Simulation summary

Sb4Se3Te3 in Pm by PBE+D3(BJ) -> unit cell dimension a 7.192 angstrom, b 4.147 angstrom, c 9.974 angstrom, ρ_calc 6.361 g/cm^3, average nearest-neighbour interatomic distance 2.883 angstrom, angle between the a and c axes of the conventional cell 103.8 deg
Al2Ga4PAs5 in P3m1 by PBEsol -> unit cell dimension a 3.967 angstrom, c 19.64 angstrom
CuK5Sb2 in R-3m, antimony-site sulfur, at a (0001) biaxial strain of +1.2% (ordered structure's axes), site fraction 1/8 by PBEsol -> unit cell dimension a 5.961 angstrom, c 27.64 angstrom, average distance from the impurity site to its closest neighbour 2.157 angstrom, change in average atomic volume -0.548 %
VMg2Br6 in P-31m, magnesium-site manganese, 1 out of 6 by PBEsol -> unit cell dimension a 6.542 angstrom, c 5.930 angstrom, ⟨dNN⟩ (dopant site, 6-fold coordination) 2.637 angstrom, change in average atomic volume -0.154 %
TiV3O8 in P2/m, P substituting for O (site 3 of 4), 6.25% P by PBE -> unit cell dimension a 4.777 angstrom, b 2.992 angstrom, c 9.352 angstrom, ⟨dNN⟩ (dopant site, 3-fold coordination) 1.643 angstrom, change in average atomic volume 9.651 %
Ga3In4P6As in Cm, phosphorus-site germanium (site 5 of 6), 1 out of 12 by r²SCAN -> unit cell dimension a 17.85 angstrom, b 4.067 angstrom, c 9.954 angstrom, ⟨dNN⟩ (dopant site, 4-fold coordination) 2.521 angstrom, change in average atomic volume 0.865 %
MgCu2-type Zn2Zr, zinc-site indium, 1 out of 16 by r²SCAN -> unit cell dimension a 7.396 angstrom, ⟨dNN⟩ (dopant site, 6-fold coordination) 2.701 angstrom, change in average atomic volume 2.212 %
AlIn2Sb3 in Cm, indium-site titanium (site 4 of 4), 12.5% Ti-doped by PBEsol -> unit cell dimension a 14.90 angstrom, b 4.499 angstrom, c 12.81 angstrom, ⟨dNN⟩ (dopant site, 4-fold coordination) 2.710 angstrom, change in average atomic volume -1.091 %